First-principles data

## a-InGaZnO (In:Ga:Zn = 1:3:6), Ga atom (bonded to 4 O and 1 H; to 4 O without the defect; 1.90 Å from the defect) at an O vacancy holding one H (charge -1; as H on metal; the missing O was bonded to 2 Ga and 2 Zn; nearest metals Ga at 1.3 Å, Zn at 1.8 Å, Zn at 2.0 Å, Zn at 3.1 Å and Ga at 3.6 Å)
HSE06 on r²SCAN geometries results
remark: such values missed their lab check; a learned potential made the glass; metals trap two of the electrons, and in HSE06 such forms are almost never as stable as charge +1; includes a lasting rearrangement of the glass
⁷¹Ga quadrupolar coupling constant C_Q: 14.4 MHz

## amorphous InGaZnO4, Ga atom (bonded to 5 O at 1.89 to 2.07 Å), defect-free, quenched sample 1
HSE06 on r²SCAN geometries results
remark: such values missed their lab check; a learned potential made the glass
⁷¹Ga quadrupolar coupling constant C_Q: -21.6 MHz

## amorphous indium gallium oxide with an atomic In:Ga ratio of 1:1, Ga atom (bonded to 4 O; 3.50 Å from the defect) at an O vacancy holding two H (charge +2; as one H on metal and a hydroxyl; the missing O was bonded to 2 In and 1 Ga; nearest metals Ga at 1.9 Å, In at 2.3 Å, In at 2.3 Å, Ga at 3.6 Å and In at 3.7 Å)
HSE06 on r²SCAN geometries results
remark: such values missed their lab check; a learned potential made the glass
⁷¹Ga quadrupolar coupling constant C_Q: -20.0 MHz

## amorphous Ga2O3, Ga atom (bonded to 5 O at 1.89 to 2.01 Å), defect-free, quenched sample 1
DFT-r2SCAN results
remark: such values missed their lab check; a learned potential made the glass
⁷¹Ga quadrupolar coupling constant C_Q: 11.8 MHz
asymmetry parameter of the nuclear quadrupole interaction: 0.29

## a-InGaZnO (In:Ga:Zn = 4:1:1), Ga atom (bonded to 4 O; 3.91 Å from the defect) at an O vacancy holding one H (charge -1; as H on metal; the missing O was bonded to 3 In and 1 Ga; nearest metals In at 1.6 Å, In at 1.7 Å, In at 2.5 Å, In at 3.3 Å and In at 3.4 Å)
DFT-r2SCAN results
remark: such values missed their lab check; a learned potential made the glass; it may ionize in a larger cell; metals trap two of the electrons, and in HSE06 such forms are almost never as stable as charge +1
⁷¹Ga quadrupolar coupling constant C_Q: -12.2 MHz
asymmetry parameter of the nuclear quadrupole interaction: 0.75

## a-InGaZnO (In:Ga:Zn = 2:2:1), Ga atom (bonded to 4 O at 1.81 to 1.90 Å) (the lower in coupling of 2 such), defect-free, quenched sample 3
LAK on r²SCAN geometries results
remark: such values missed their lab check; a learned potential made the glass
⁷¹Ga quadrupolar coupling constant C_Q: 16.7 MHz

## a-InGaZnO (In:Ga:Zn = 1:1:2), Ga atom (bonded to 4 O; 3.75 Å from the defect) at interstitial H (charge -1; as H on metal; nearest metals Zn at 1.7 Å, In at 1.9 Å, Zn at 3.2 Å, Ga at 3.3 Å and Ga at 3.3 Å)
LAK on r²SCAN geometries results
remark: such values missed their lab check; a learned potential made the glass; usually not the lowest form at this charge
⁷¹Ga quadrupolar coupling constant C_Q: 13.1 MHz

## a-InGaZnO (In:Ga:Zn = 1:3:2), Ga atom (bonded to 4 O; 3.15 Å from the defect) at interstitial H (charge -1; as H on metal; nearest metals In at 1.8 Å, Zn at 2.2 Å, Zn at 2.9 Å, Zn at 2.9 Å and Ga at 3.1 Å)
DFT-r2SCAN results
remark: such values missed their lab check; a learned potential made the glass; usually not the lowest form at this charge; includes a lasting rearrangement of the glass
⁷¹Ga quadrupolar coupling constant C_Q: 17.3 MHz
asymmetry parameter of the nuclear quadrupole interaction: 0.37